crystal; symmetry; case; method; remark; ionization energy [eV]
ordered Sb2Se1.5Te1.5; Pm, #6; freestanding sheet, layer count 2; r2SCAN+D3(BJ); -; 4.79
BiSbSeTe2; R3m, #160; freestanding sheet, layer count 2; HSE; doubtful; 4.73
monoclinic InGaO3(1 0 0) slab; C2/m, #12; d_slab = 12.7 Å; r2SCANh; -; 7.54
ordered In0.5Ga0.25Al0.25N(11-20) slab; P3m1, #156; d_slab = 8.4 Å; r2SCAN+D3(BJ); -; 5.50
MgCd2Te3(11-20) slab; P3m1, #156; d_slab = 7.0 Å; PBE+D3(BJ); -; 5.41
Al2AsN(0 1 0) slab; Cm, #8; d_slab = 7.1 Å; r²SCAN; -; 4.59
ordered Sn0.25Si0.25Ge0.5(11-20) slab; P3m1, #156; slab thickness 8.3 Å, H-passivated; GGA-PBE; -; 4.69
AgCuSnSe3(0 1 0) slab; Cm, #8; d_slab = 6.2 Å; GGA-PBEsol; -; 5.06
GeSb2Se2Te2; R3m, #160; freestanding sheet, 1-layer; r2SCAN+rVV10; doubtful; 4.75
ordered Al0.5Ga0.5Cl3; -; Pb replacing Ga (Pb_Ga) in a sheet, 1 of 4 replaced; GGA-PBE; -; 6.81
SnBiSbTe4; R3m, #160; freestanding sheet, layer count 2; r²SCAN; doubtful; 4.97
GaAl5P2As4; Cm; (010) surface, 12.0 Å film; GGA-PBE; -; 5.31